| Compound | Symmetry | System | Method | Remark | Hole effective mass mh* harmonically averaged over directions [m_e] |
|---|---|---|---|---|---|
| BaBiS2F | P4/nmm | - | rev-vdW-DF2 | - | 0.829 |
| rhombohedral LaZn2SbO6 | #148 | - | GGA-PBEsol | - | 1.565 |
| tetragonal NbZr2AlO8 | #82 | ε_[001] = -1%, uniaxial | GGA-PBEsol | doubtful | 1.713 |
| monoclinic SnGe3Si2N8 | #6 | - | GGA-PBE | - | 2.475 |
| Li2TaNbO6 | C2 | +1% uniaxial strain along [001] | PW91 | - | 1.484 |
| orthorhombic MoW3S8 | #44 | (010) plane strained biaxially by -1% | GFN1-xTB (tight binding) | - | 1.039 |
| tetragonal TiSi3C4 | #115 | - | DFT-LDA | - | 0.671 |
| tetragonal Re2AuCuO8 | #82 | - | GGA-PBEsol | doubtful | 2.997 |